crystal & case & theory & remark & result \\
\hline
Ga DB (N_3 back-bonds) with added O, Si$_{3}$N$_{4}$ on polar GaN, near-interface & depth 0.6 Å in the GaN, Ga-polar (0001) face against Si$_{3}$N$_{4}$, interface 1 & HSE06 hybrid DFT & one site in one model; a metastable level; the glass itself may hold the carrier; a lower structure may be missing; the passivant also bonds to other atoms; the defect moves or rebonds away from this site; this method missed its lab check & 0/-1 trap level above the GaN valence band edge 0.48 eV \\
near-interfacial nitrogen vacancy in the SiO$_{2}$/GaN(1$\bar{1}$00) system & 3.3 Å into the GaN from interface 1, site bonded to 4 Ga & r2SCAN meta-GGA & one site in one model; one charge is only metastable; the same calculation in HSE06 missed its lab check & +1/0 trap level above the GaN valence band edge 2.39 eV; 0/-1 trap level above the GaN valence band edge 2.52 eV \\
an N vacancy with added H near the interface of Al2SiO5 on GaN(0001) & 1.5 Å into the GaN from interface 1, the Ga face, (0001), of GaN against Al2SiO5 & HSE06 hybrid DFT & one site in one model; a metastable level; the passivant doesn't stay bonded at the defect; this method missed its lab check & +1/0 trap level above the GaN valence band edge 1.88 eV \\
Ca on Ga's site with added H near the interface of Al2O3 on GaN(0001) & depth 3.3 Å in the GaN, Ga-polar (0001) face against Al$_{2}$O$_{3}$, interface 1 & HISS & one site in one model; a metastable level in HSE06; involves a charge at which the stack's own anions bond to each other; the same calculation in HSE06 missed its lab check & +2/+1 trap level above the GaN valence band edge 0.93 eV \\
a Ga vacancy near the interface of pseudomorphic Al0.5Ga0.5N on GaN(0001) & 1.0 Å into the GaN from interface 1, the Ga face, (0001), of GaN against Al0.5Ga0.5N, at a site bonded to 4 N & r2SCAN meta-GGA & one site in one model; a metastable level in HSE06; a broken-symmetry spin state; the same calculation in HSE06 missed its lab check & +1/0 trap level above the GaN valence band edge 0.01 eV \\